DFT results

formula & space group & method & remark & result \\
\hline
ordered In0.5Ga0.5Sn & P4/mmm, tetragonal & DFT (r2SCAN) & - & formation energy 0.16 eV/atom \\
NdHoH2Cl4 & P-6m2 & r2SCAN+rVV10 & 4f levels left out & theoretical band gap 4.46 eV \\
Tl3PaSb3S8 & R-3m, rhombohedral & r2SCAN+rVV10 & - & electrons per atom (filled shells, Tl 6s) 1.9; band centre from the Fermi level (filled shells, Tl 6s) -5.68 eV; electrons per atom (filled shells, Tl 6p) 0.9; electrons per atom (filled shells, Pa 6d) 2.5; electrons per atom (filled shells, Pa 5f) 1.8; band centre from the Fermi level (filled shells, Pa 5f) -1.42 eV \\
C5H9LiO2 & P2_1/c, monoclinic & r2SCAN+rVV10 & - & bulk over shear modulus 2.16; longitudinal sound speed 4.11 km/s; transverse sound speed 2.20 km/s; mean sound speed 2.46 km/s; Debye temperature 360 K; minimum lattice thermal conductivity 1.1 W/(m K) \\